orthorhombic OSn (Pmn21), Tl_{Sn} center by r2SCAN+rVV10, against HSE06's band edges => acceptor charge transition level referenced to the VBM 0.15 eV, distance of the deepest charge transition level from the closer band edge 0.15 eV
InGa2As3 (Cc), Hg on In's site by a hydrogen-like model (on r2SCAN+rVV10's band mass) (remark: a hydrogen-like estimate) => acceptor charge transition level referenced to the VBM 0.02 eV, distance of the deepest charge transition level from the closer band edge 0.02 eV